Calculated properties

| Crystal | Symmetry | Case | Theory | Result |
|---|---|---|---|---|
| BaPdZn₂Si | I4mm, tetragonal | - | DFT (LDA) | average DOS within approximately ±0.2 eV of the Fermi level 0.465 states/eV per atom |
| TiCoSb | P4/nmm, tetragonal | - | LAK | average DOS within approximately ±0.2 eV of the Fermi level 0.461 states/eV per atom |
| NbCuZn₂ | P4/mmm, tetragonal | - | hybrid DFT (HSE06) | average DOS within approximately ±0.2 eV of the Fermi level 0.292 states/eV per atom; average Fermi velocity 7.548 10⁵ m/s; isotropic shear modulus μ (Hill approximation) 64.47 GPa; Hill-averaged Young's modulus 165.8 GPa; elastic stiffness c11 223.6 GPa; elastic stiffness c12 78.17 GPa |
| BaReN₃ | Cmcm, orthorhombic | lattice fixed to that of BaMnN₃ | MS-PBEl | average DOS within approximately ±0.2 eV of the Fermi level 0.284 states/eV per atom |
| HfZrMo₂N₄ | P2/m, monoclinic | - | DFT (r2SCAN) | average DOS within approximately ±0.2 eV of the Fermi level 0.303 states/eV per atom |
| InGa₃P₂Bi₂ | Amm2, orthorhombic | - | DFT (LDA) | average DOS within approximately ±0.2 eV of the Fermi level 0.107 states/eV per atom |
| V₂CrFe | Fm3̄m, cubic | - | WC | average DOS within approximately ±0.2 eV of the Fermi level 0.492 states/eV per atom; average Fermi velocity 2.776 10⁵ m/s |
| PtNi2Al | I-4m2 | - | DFT (r2SCAN) | average DOS within approximately ±0.2 eV of the Fermi level 0.959 states/eV per atom; average Fermi velocity 2.581 10⁵ m/s; spin polarisation near the Fermi level -69.87 %; largest single-site spin moment (m_max) 0.590 μ_B |
| MoC | Cmcm, orthorhombic | pressure: 8 GPa | LDA (VWN) | average DOS within approximately ±0.2 eV of the Fermi level 0.485 states/eV per atom; average Fermi velocity 5.917 10⁵ m/s |
| Sc₂GeO | P6₃/mmc, hexagonal | - | DFT (LDA) | average DOS within approximately ±0.2 eV of the Fermi level 0.458 states/eV per atom |
| TaWSi₂C₄ | P3m1, trigonal | - | r²SCAN+SOC | average DOS within approximately ±0.2 eV of the Fermi level 0.297 states/eV per atom |
| VSn₂S₂Se₄ | P3m1, trigonal | lattice fixed to that of TaSn₂S₂Se₄ | r²SCAN+rVV10 | average DOS within approximately ±0.2 eV of the Fermi level 0.295 states/eV per atom; spin polarisation near the Fermi level 63.13 %; largest single-site spin moment (m_max) 1.435 μ_B |
| Ni2AlSi | Fm-3m | - | DFT (r2SCAN) | average DOS within approximately ±0.2 eV of the Fermi level 0.276 states/eV per atom; average Fermi velocity 8.412 10⁵ m/s |
| YAg₂Al | Fm3̄m, cubic | - | r²SCAN+SOC | average DOS within approximately ±0.2 eV of the Fermi level 0.337 states/eV per atom; average Fermi velocity 7.089 10⁵ m/s |
| Ga2AlP2As | P-3m1 | at 4.5 GPa | DFT (r2SCAN) | average DOS within approximately ±0.2 eV of the Fermi level 0.376 states/eV per atom |
| Ti₂Pd | P4/nmm, tetragonal | - | MS-B86bl | average DOS within approximately ±0.2 eV of the Fermi level 1.291 states/eV per atom |
| orthorhombic CrB | - | - | hybrid DFT (HSE06) | average DOS within approximately ±0.2 eV of the Fermi level 0.410 states/eV per atom; average Fermi velocity 4.970 10⁵ m/s |
| BeAg₂SnTe₄ | I4̄2m, tetragonal | +1.5% shear, axes [100] and [001] | DFT (r2SCAN) | average DOS within approximately ±0.2 eV of the Fermi level 0.095 states/eV per atom; total energy per atom referenced to zero strain 0.470 meV atom⁻¹; stress in shear 0.334 GPa |
| V3Ni2 | I4/mmm | +2% uniaxial strain along [001] | DFT-PBEsol | average DOS within approximately ±0.2 eV of the Fermi level 0.899 states/eV per atom; total energy per atom referenced to zero strain 4.499 meV atom⁻¹; uniaxial tensile stress (negative in compression) 6.108 GPa |
| Cu₂AgZn | P4mm, tetragonal | - | DFT-PBEsol | average DOS within approximately ±0.2 eV of the Fermi level 0.289 states/eV per atom; average Fermi velocity 10.50 10⁵ m/s; direction-averaged Drude plasma frequency 8.753 eV; in-plane Drude plasma frequency 8.817 eV; ω_p ∥ c 8.623 eV; ρ_0λ averaged over transport directions 7.386 10⁻¹⁶ Ω m² |
| Ta₂WB₂ | P4/mbm, tetragonal | - | HISS+SOC | average DOS within approximately ±0.2 eV of the Fermi level 0.107 states/eV per atom |
| La₂Fe₂Al₂C | C2/m, monoclinic | (001) biaxial strain, ε = +1.6% | optB88-vdW | average DOS within approximately ±0.2 eV of the Fermi level 0.708 states/eV per atom |
| MgSc₂In | Fm3̄m, cubic | - | hybrid DFT (HSE06) | average DOS within approximately ±0.2 eV of the Fermi level 0.526 states/eV per atom; average Fermi velocity 4.159 10⁵ m/s |
| MgPd₅Te | P4/mmm, tetragonal | - | DFT (LDA) | average DOS within approximately ±0.2 eV of the Fermi level 0.264 states/eV per atom |
| MgTi2Ta | Cmmm | on the lattice of MgSc2Ta | optB88-vdW | average DOS within approximately ±0.2 eV of the Fermi level 1.058 states/eV per atom; average Fermi velocity 2.115 10⁵ m/s |
| TiMoS₂Te₂ | P3m1, trigonal | +4.5% shear, axes [112̄0] and [0001] | vdW-DF-cx | average DOS within approximately ±0.2 eV of the Fermi level 0.424 states/eV per atom; total energy per atom referenced to zero strain 1.168 meV atom⁻¹; stress in shear 0.383 GPa |
| SrPd₂Pt₂Ag | Imm2, orthorhombic | - | WC | average DOS within approximately ±0.2 eV of the Fermi level 0.612 states/eV per atom |
| SrMgCu₂Zn₂ | P3̄m1, trigonal | lattice fixed to that of SrMgAu₂Zn₂ | HISS | average DOS within approximately ±0.2 eV of the Fermi level 0.399 states/eV per atom |
| CaLaPt | Cmcm, orthorhombic | - | BEEF-vdW | average DOS within approximately ±0.2 eV of the Fermi level 0.857 states/eV per atom |
| SnMoS₄ | Cm, monoclinic | (100) biaxial strain, ε = +1.5% | DFT (LDA) | average DOS within approximately ±0.2 eV of the Fermi level 0.371 states/eV per atom; total energy per atom referenced to zero strain 4.003 meV atom⁻¹; average in-plane stress (tensile positive) 2.161 GPa |
| Sr₂Ag | I4/mcm, tetragonal | - | optB88-vdW | average DOS within approximately ±0.2 eV of the Fermi level 0.859 states/eV per atom |
| Ba₂Sc₂P₂O | I4/mmm, tetragonal | - | DFT-PBEsol | average DOS within approximately ±0.2 eV of the Fermi level 0.663 states/eV per atom; isotropic shear modulus μ (Hill approximation) 21.32 GPa; Hill-averaged Young's modulus 52.07 GPa; elastic stiffness c11 133.8 GPa; elastic stiffness c12 30.88 GPa; elastic stiffness c13 12.28 GPa |